Compound  Symmetry  Theory  Density [g/cm³]  Mean distance to the nearest neighbour [Å]  Lattice constant a [Å]  Mean distance from the Ru site to its 6 nearest neighbours [Å]
HfO6PbRuSn  F-43m, #216  PBEsol  9.076  2.141  8.007  1.957